Simulation summary

crystal, case, functional, remark, result
a-InGaZnO (In:Ga:Zn = 3:1:1), "O atom (of a hydroxyl; neighbours Zn at 2.02 Å (which has 4 O), In at 2.19 Å (6 O), In at 2.35 Å (6 O); H at 0.990 Å; 0.99 Å from the defect) at interstitial H (charge +1; as a hydroxyl; nearest metals Zn at 2.3 Å, In at 2.6 Å, In at 2.6 Å, In at 2.6 Å and In at 3.0 Å)", HSE06 on r2SCAN geometries, "such values missed their lab check; a learned potential made the glass; the structure isn't a minimum in HSE06; includes a lasting rearrangement of the glass; the sign means little, as η is near 1", ¹⁷O quadrupole coupling constant (C_Q) 4.72 MHz; electric field gradient asymmetry parameter 0.95
a-GaZnO (Ga:Zn = 2:1), "O atom (bonded to 3 Ga; 3.71 Å from the defect) at interstitial H (charge -1; as a hydroxyl; nearest metals Ga at 2.4 Å, Zn at 2.5 Å, Zn at 2.7 Å, Ga at 3.2 Å and Ga at 3.2 Å)", LAK on r2SCAN geometries, such values missed their lab check; a learned potential made the glass; metals trap two of the electrons, ¹⁷O quadrupole coupling constant (C_Q) 4.60 MHz